Task: estimate the r²SCAN result for PdCdF₆ (space group R3̄).
Answer: B0 33 GPa